{"compound": "RhBaPO₆", "space_group": "No. 149", "method": "LDA+SOC", "largest spin moment on one atom [μB]": 0.001}
{"compound": "FeNaO₆Cl", "space_group": "No. 149", "method": "r2SCAN+rVV10", "largest spin moment on one atom [μB]": 1.673}
{"compound": "Sc3VO4Br4", "space_group": "Fmm2", "method": "PBEsol+SOC", "largest spin moment on one atom [μB]": 1.811, "largest orbital moment on one atom, in size [μB]": 0.033}
{"compound": "cubic perovskite VRbF₃", "method": "HSE06", "largest spin moment on one atom [μB]": 2.455}
{"compound": "CuSiO₃", "space_group": "No. 51", "system": "+1% biaxial strain parallel to (001)", "method": "r2SCAN+rVV10", "remark": "not the ground state", "largest spin moment on one atom [μB]": 0.697}
{"compound": "VMg₃O₄", "space_group": "No. 13", "system": "-3.6% biaxial strain parallel to (100)", "method": "r2SCAN+rVV10", "largest spin moment on one atom [μB]": 2.192, "energy relative to the unstrained cell [meV/atom]": 30.85, "mean in-plane stress, positive in tension [GPa]": -15.47}
{"compound": "FeO₂", "space_group": "No. 102", "method": "PBE0", "largest spin moment on one atom [μB]": 1.872}
{"compound": "Ba2RuSnO6", "space_group": "P4/mmm", "method": "LDA", "remark": "doubtful", "largest spin moment on one atom [μB]": 0.000}
{"compound": "VO₂(R)", "system": "P = 2.5 GPa", "method": "HSE06", "largest spin moment on one atom [μB]": 0.888}
{"compound": "hexagonal Gd2O3", "space_group": "P-3m1", "system": "+1.12% shear strain between [1-100] and [0001]", "method": "r2SCAN", "largest spin moment on one atom [μB]": 6.906, "energy relative to the unstrained cell [meV/atom]": 0.446, "shear stress [GPa]": 0.899}
{"compound": "Cr₂MnSe₄", "space_group": "No. 2", "method": "SCAN+rVV10", "largest spin moment on one atom [μB]": 4.193}
{"compound": "PbMnRb₂S₄", "space_group": "No. 121", "method": "TASK", "remark": "not the ground state", "largest spin moment on one atom [μB]": 4.518}